Simulation summary

Sb in Si(001) exposed to H at Δμ_H = −0.35 eV
functional: r²SCAN
E_surf: 0.679 J/m^2
chemical potential at which the surface clears: -1.06 eV
separation from the nearest phase boundary: 0.19 eV
energy of segregation: -1.50 eV